{"compound": "rhombohedral Al₂CO (aluminum monoxycarbide)", "space_group": "R3̄m, #166", "method": "DFT-r2SCAN", "rms displacement along one axis at 298 K (Al) [Å]": 0.060, "rms displacement along one axis at 298 K (C) [Å]": 0.060, "rms displacement along one axis at 298 K (O) [Å]": 0.066}
{"compound": "orthorhombic SrMgF₄ (strontium magnesium fluoride)", "space_group": "Cmcm, #63", "system": "conduction-band electrons", "method": "HSE06+SOC", "Seebeck coefficient at 300 K (doping 1e+18 per cm³) [μV/K]": -422, "Seebeck coefficient at 300 K (doping 1e+19 per cm³) [μV/K]": -230, "Seebeck coefficient at 300 K (doping 1e+20 per cm³) [μV/K]": -78}
{"compound": "MgMn2Ge4O12", "space_group": "C2", "method": "r2SCAN+U and HSE06", "remark": "signs depend on the cell's orientation", "piezoelectric strain coefficient (d14) [pC/N]": 0.6, "piezoelectric strain coefficient (d16) [pC/N]": 2.3, "piezoelectric strain coefficient (d21) [pC/N]": 3.4, "piezoelectric strain coefficient (d22) [pC/N]": 1.6, "piezoelectric strain coefficient (d23) [pC/N]": -2.6, "piezoelectric strain coefficient (d25) [pC/N]": -3.2}
{"compound": "Chevrel-phase Mo₃Te₄", "system": "at 300 kelvin", "method": "DFT-r2SCAN", "median free path (heat carriers) [nm]": 110, "median speed (heat carriers) [km/s]": 2.2, "median lifetime (heat carriers) [ps]": 51}
{"compound": "Cs2NaCoF6", "space_group": "C2/m", "method": "r2SCAN+U", "isochoric specific heat at 298 K [J/(g K)]": 0.484}
{"compound": "Ag5PS4Cl2", "space_group": "Amm2", "method": "DFT-r2SCAN", "remark": "signs depend on the cell's orientation", "Pockels coefficient (r33) [pm/V]": -5.80, "Pockels coefficient (r51) [pm/V]": -4.15, "Pockels coefficient (r42) [pm/V]": 2.39, "Pockels coefficient (r23) [pm/V]": 1.60, "Pockels coefficient (r13) [pm/V]": -0.69}
{"compound": "K2PdSe2", "space_group": "Immm", "method": "r2SCAN+SOC", "remark": "The undoped crystal's own electrons and holes change the coefficient by 10 μV/K or more up to 10¹⁹ per cm³ at 900 K, and the second set's often at heavier doping and lower temperature too. Those values, of which some even have their sign reversed, hang on the gap, and on giving electrons and holes the same relaxation time. r2SCAN usually makes a gap too narrow. HSE06 gives these bands a gap of 1.62 eV", "undoped Seebeck coefficient (600 K) [μV/K]": -527, "undoped Seebeck coefficient (900 K) [μV/K]": -366}
{"compound": "monoclinic LaRuSi₂", "space_group": "P2₁/m, #11", "method": "DFT-r2SCAN", "rms displacement along one axis at 298 K (La) [Å]": 0.072, "rms displacement along one axis at 298 K (Ru) [Å]": 0.064, "rms displacement along one axis at 298 K (Si) [Å]": 0.076}
{"compound": "monoclinic CuNbO₃", "space_group": "P2₁/c, #14", "system": "conduction-band electrons", "method": "HSE06+SOC", "Seebeck coefficient at 300 K (doping 1e+18 per cm³) [μV/K]": -544, "Seebeck coefficient at 300 K (doping 1e+19 per cm³) [μV/K]": -347, "Seebeck coefficient at 300 K (doping 1e+20 per cm³) [μV/K]": -167, "Seebeck coefficient at 300 K (doping 1e+21 per cm³) [μV/K]": -78}
{"compound": "Ce2Ti2O5S2", "space_group": "I4/mmm", "method": "DFT-r2SCAN", "net magnetic moment [μB/atom]": 0.17}
{"compound": "monoclinic K₃PuO₄(OH)₂·2H₂O", "space_group": "P2₁/c, #14", "method": "DFT-r2SCAN", "rms displacement at 298 K (K, a) [Å]": 0.144, "rms displacement at 298 K (K, b) [Å]": 0.139, "rms displacement at 298 K (K, c) [Å]": 0.129, "rms displacement at 298 K (Pu, a) [Å]": 0.103, "rms displacement at 298 K (Pu, b) [Å]": 0.094, "rms displacement at 298 K (Pu, c) [Å]": 0.095}
{"compound": "monoclinic zirconium dioxide", "system": "p-type transport", "method": "r2SCAN+SOC", "Seebeck coefficient at 900 K (doping 1e+18 per cm³) [μV/K]": 792, "Seebeck coefficient at 900 K (doping 1e+19 per cm³) [μV/K]": 594, "Seebeck coefficient at 900 K (doping 1e+20 per cm³) [μV/K]": 396, "Seebeck coefficient at 900 K (doping 1e+21 per cm³) [μV/K]": 199}
{"compound": "hexagonal OSrTeZn", "space_group": "P6₃mc, #186", "system": "conduction-band electrons", "method": "HSE06+SOC", "Seebeck coefficient at 300 K (doping 1e+18 per cm³) [μV/K]": -301, "Seebeck coefficient at 300 K (doping 1e+19 per cm³) [μV/K]": -126, "Seebeck coefficient at 300 K (doping 1e+20 per cm³) [μV/K]": -41}
{"compound": "LiSi2B", "space_group": "P42/nmc", "system": "holes", "method": "HSE06+SOC", "highest power factor over relaxation time (with a coefficient of at least 100 microvolt per K, 300 K) [×10¹⁰ W/(m K² s)]": 2.2}
{"compound": "CsFeMo2O8", "space_group": "P-3", "method": "r2SCAN+U", "highest phonon frequency [cm-1]": 967, "mean phonon frequency [cm-1]": 358, "Debye temperature of the mean phonon frequency [K]": 688, "widest phonon gap [cm-1]": 364, "zero point energy [meV/atom]": 66.7, "isochoric specific heat at 298 K [J/(g K)]": 0.447}
{"compound": "trigonal CsScMo₂O₈ (cesium scandium molybdate)", "space_group": "P3̄m1, #164", "method": "DFT-r2SCAN", "highest phonon frequency [cm-1]": 990, "mean phonon frequency [cm-1]": 355, "Debye temperature of the mean phonon frequency [K]": 681, "widest phonon gap [cm-1]": 371, "zero point energy [meV/atom]": 66.1, "isochoric specific heat at 298 K [J/(g K)]": 0.458}
{"compound": "tetragonal CaMnSn", "space_group": "P4/nmm, #129", "system": "at 300 kelvin", "method": "DFT-r2SCAN", "lattice thermal conductivity [W/(m K)]": 4.4, "isotopically pure lattice thermal conductivity [W/(m K)]": 4.5, "lattice thermal conductivity in 100 nm grains [W/(m K)]": 2.9, "lattice thermal diffusivity [mm²/s]": 2.8, "isochoric heat capacity [MJ/(m³ K)]": 1.58, "heat capacity weighted anharmonic linewidth percent of frequency": 0.91}
{"compound": "monoclinic LaO₆TaTi", "space_group": "C2, #5", "method": "DFT-r2SCAN", "remark": "signs depend on the cell's orientation", "piezoelectric stress coefficient (e34) [C/m²]": -0.04, "piezoelectric stress coefficient (e36) [C/m²]": 0.08}
{"compound": "rhombohedral O₆Sc₂TiV", "space_group": "R3, #146", "method": "r2SCAN+U and HSE06", "largest shear thickness coupling k2 [%]": 0.9, "largest clamped film e31f [C/m²]": 0.38, "largest harvesting figure [GPa]": 0.82}
{"compound": "hexagonal YCo(CN)₆ (yttrium hexacyanocobaltate)", "space_group": "P6₃/mmc, #194", "method": "DFT-r2SCAN", "static dielectric constant": 3.3}
{"compound": "tetragonal Br₁₀Cu₃K₄", "space_group": "I4/mmm, #139", "method": "r2SCAN+rVV10", "remark": "has imaginary modes; may be too low, without LO-TO splitting", "highest phonon frequency [cm-1]": 193}
{"compound": "LaAsS", "space_group": "Pnma", "system": "electrons", "method": "r2SCAN+SOC", "remark": "The undoped crystal's own electrons and holes change the coefficient by 10 μV/K or more up to 10¹⁸ per cm³ at 300 K, up to 10¹⁹ at 600 K and up to 10²⁰ at 900 K, and the second set's often at heavier doping and lower temperature too. Those values hang on the gap, and on giving electrons and holes the same relaxation time. r2SCAN usually makes a gap too narrow. HSE06 gives these bands a gap of 0.11 eV", "highest power factor over relaxation time (with a coefficient of at least 100 microvolt per K, 900 K) [×10¹⁰ W/(m K² s)]": 34}
{"compound": "rhombohedral Bi₂S₃ (bismuth(III) sulfide)", "space_group": "R3̄c, #167", "system": "p-type transport", "method": "r2SCAN+SOC", "remark": "The undoped crystal's own electrons and holes change the coefficient by 10 μV/K or more up to 10¹⁸ per cm³ at 600 K and up to 10¹⁹ at 900 K, and the second set's often at heavier doping and lower temperature too. Those values hang on the gap, and on giving electrons and holes the same relaxation time. r2SCAN usually makes a gap too narrow. HSE06 gives these bands a gap of 0.86 eV", "Seebeck coefficient at 900 K (doping 1e+18 per cm³) [μV/K]": 236, "Seebeck coefficient at 900 K (doping 1e+19 per cm³) [μV/K]": 328, "Seebeck coefficient at 900 K (doping 1e+20 per cm³) [μV/K]": 169, "Seebeck coefficient at 900 K (doping 1e+21 per cm³) [μV/K]": 69}
{"compound": "Sb2Te2Se", "space_group": "R3m", "method": "r2SCAN+rVV10", "mean phonon frequency (Sb) [cm-1]": 87, "mean phonon frequency (Te) [cm-1]": 92, "mean phonon frequency (Se) [cm-1]": 101}
{"compound": "orthorhombic NbOF₃ (niobium oxytrifluoride)", "space_group": "P2₁2₁2₁, #19", "method": "DFT-r2SCAN", "strongest Raman line [cm-1]": 722, "strongest Raman line percent of area": 36, "strongest Raman line efficiency [×10⁻⁹ per cm per sr]": 580, "total Raman efficiency [×10⁻⁹ per cm per sr]": 1600, "mean electronic permittivity": 3.09}
{"compound": "monoclinic BaAl₂Si₂O₈ (barium aluminosilicate)", "space_group": "P2₁/c, #14", "method": "DFT-r2SCAN", "static dielectric constant": 6.4, "expt.": "BaAl2Si2O8 (phase not stated): static permittivity 6.36 (ceramic, microwave frequency)"}
{"compound": "wurtz-kesterite Ag₂CdS₄Sn", "system": "p-type transport", "method": "r2SCAN+SOC", "remark": "The undoped crystal's own electrons and holes change the coefficient by 10 μV/K or more up to 10¹⁸ per cm³ at 900 K, and the second set's often at heavier doping and lower temperature too. Those values hang on the gap, and on giving electrons and holes the same relaxation time. r2SCAN usually makes a gap too narrow. HSE06 gives these bands a gap of 1.59 eV", "highest power factor over relaxation time (with a coefficient of at least 100 microvolt per K, 300 K) [×10¹⁰ W/(m K² s)]": 10}
{"compound": "orthorhombic Mg₃O₄Zn", "space_group": "Cmmm, #65", "system": "conduction-band electrons", "method": "r2SCAN+SOC", "Seebeck coefficient at 300 K (doping 1e+18 per cm³) [μV/K]": -352, "Seebeck coefficient at 300 K (doping 1e+19 per cm³) [μV/K]": -167, "Seebeck coefficient at 300 K (doping 1e+20 per cm³) [μV/K]": -47}
{"compound": "ScAlO3", "space_group": "R-3", "system": "electrons", "method": "r2SCAN+SOC", "highest power factor over relaxation time (300 K) [×10¹⁰ W/(m K² s)]": 31, "highest power factor over relaxation time (600 K) [×10¹⁰ W/(m K² s)]": 47, "highest power factor over relaxation time (900 K) [×10¹⁰ W/(m K² s)]": 54}
{"compound": "rhombohedral Sr₂NI (strontium nitride iodide)", "space_group": "R3̄m, #166", "method": "r2SCAN+rVV10", "rms displacement along one axis at 0 K (Sr) [Å]": 0.042, "rms displacement along one axis at 0 K (N) [Å]": 0.067, "rms displacement along one axis at 0 K (I) [Å]": 0.041}
{"compound": "tetragonal Ni₂Sb₂Sr", "space_group": "I4/mmm, #139", "method": "DFT-r2SCAN", "remark": "has imaginary modes; without LO-TO splitting", "highest zone-center phonon frequency [cm-1]": 212}
{"compound": "ilmenite-type zinc metatitanate", "method": "DFT-r2SCAN", "band edge's slope at 300 K (conduction edge at a fixed lattice) [meV/K]": -0.28, "band edge's zero point shift (conduction edge at a fixed lattice) [meV]": -326, "band edge's shift at 300 K (conduction edge at a fixed lattice) [meV]": -365}